Simulation summary

Crystal & Space group & Case & Theory & Remark & Result & expt. \\
\hline
Sr3Si4 & C2/c, #15 & - & DFT (r2SCAN) & - & spin polarization P of the electric current (P < 0 for minority spin) 0.00 %; lowest plasma frequency ωp along any direction 1.65 eV; max. eigenvalue of the ωp tensor 3.17 eV; product of bulk resistivity and electron mean free path 33.6 10⁻¹⁶ Ω m²; ρ × λ (best axis) 20.5 10⁻¹⁶ Ω m²; resistivity scaling figure of merit ρ0 × λ (worst axis) 58.5 10⁻¹⁶ Ω m² & - \\
CaCd2ZnSe4 & I-4, #82 & - & r²SCAN+rVV10 & - & average volume per atom 28.2 Å^3/atom & - \\
VOF2 & Cc, #9 & - & r²SCAN+U & the magnetic order is undecided & maximum on-site magnetic moment 0.78 μ_B; μ0M 0.24 T; energy gain of the FM state over the most stable alternative spin configuration 0.0 meV per magnetic atom & - \\
Na2Se2O7 & P-1 & - & DD-r²SCANH with spin-orbit coupling & - & calculated band-gap energy 7.73 eV & - \\
reedmergnerite (NaSi3BO8) & - & - & time-dependent r²SCAN & - & energy loss at the strongest EEL peak by time-dependent density functional theory 24.7 eV & - \\
PdSeO4 & C2/c & - & Boltzmann equation in r²SCAN+U & - & off-diagonal share of the phonon thermal conductivity at room temperature in an r2SCAN+U BTE calculation 6.09 %; κL,max/κL,min at room temperature from the r²SCAN+U phonon BTE 3.97; smallest principal value of the lattice thermal conductivity tensor at room temperature from the Boltzmann transport equation with r²SCAN+U 1.96 W/(m·K); mean relative phonon linewidth at room temperature (r2SCAN+U) 2.8 %; r2SCAN+U direction-averaged lattice thermal conductivity κL at room temperature 5.03 W/(m·K) & - \\
Pd2Ge & Pnma, #62 & - & Meep, on r²SCAN & - & WGP extinction ratio at 248 nm 25.6 dB; wire grid polarizer transmission (248 nm) 44 % & - \\
ordered InSb0.75P0.25 & I-42m, #121 & - & r²SCAN+rVV10 & - & formation energy -0.22 eV atom⁻¹ & - \\
Sr3TaAs3O & Pnma, #62 & - & strained cells' levels (r²SCAN, without spin-orbit coupling) & - & hole deformation potential Ξh 2.3 eV & - \\
Sr3LaFe2Ta2O12 & P1, #1 & - & DFT (r2SCAN) & - & formation energy -3.00 eV atom⁻¹ & - \\
InSe & R3m, #160 & - & HSE06+D3 & - & calculated band-gap energy 1.13 eV & band gap 1.32 eV (rhombohedral, indirect) \\
Pb3GeO8 & Immm & - & hybrid HSE06, quasi-harmonic to first order & - & HSE06 direction-averaged linear CTE at room temperature 7.2 ppm/°C; mean linear thermal expansion coefficient from 300 to 1000 K calculated with HSE06 8.5 ppm/°C; thermodynamic Grüneisen parameter at room temperature calculated with the HSE06 hybrid functional 1.26; HSE06 thermal pressure coefficient at room temperature 3.20 MPa/K; coefficient of thermal expansion αa at room temperature calculated with the HSE06 hybrid functional 0.3 ppm/°C; thermal expansion coefficient along the b axis at room temperature (HSE06) 11.9 ppm/°C & - \\
Mn2Fe4Ga2C & P4/mmm, #123 & - & DFT (r2SCAN) & - & average volume per atom 12.1 Å^3/atom & - \\
ZnCo2O4 & Fd-3m & - & DFT (r2SCAN) & - & D_calc 6.27 g/cm3; energy relative to the most stable decomposition products -58 meV per atom; cohesive energy (E_coh) 4.68 eV atom⁻¹ & - \\
1T-HfS2 & P-3m1 & - & r²SCAN+rVV10 & - & D_calc 6.00 g/cm3; energy relative to the most stable decomposition products -87 meV per atom; cohesive energy (E_coh) 6.09 eV atom⁻¹ & density 6.03 g/cm³ \\
Ta2Si & I4/mcm & (312) surface & DFT (r2SCAN) & - & surface energy 2.80 J m⁻² & - \\